Computed values

| Compound | Symmetry | Case | Functional | CQ(⁶⁹Ga) [MHz] | Integrated spin magnetization in the atom's Voronoi volume [electrons] |
|---|---|---|---|---|---|
| alpha-gallium mononitride | - | lithium–hydrogen complex (Li_Ga–H_i), charge +1, spin 1, about Cs symmetry, nucleus: Ga with 4 N at 1.91 to 1.96 Å, 3.84 Å from the atom with the most spin, mean of 2 alike | PBEsol on HSE06 geometries | -13.0 | 0.001 |
| beta-gallium sesquioxide | C2/m, No. 12 | lithium–tin complex (Li_Ga–Sn_Ga), charge +1, spin 1, on the Ga site with 4 O at a mean 1.84 Å and the Ga site with 6 O at a mean 2.00 Å, about Cs symmetry, nucleus: Ga with 4 O at 1.82 to 1.86 Å, 3.3 Å from the atom with the most spin | DD-PBE0 on HSE06 geometries | -18.7 | -0.003 |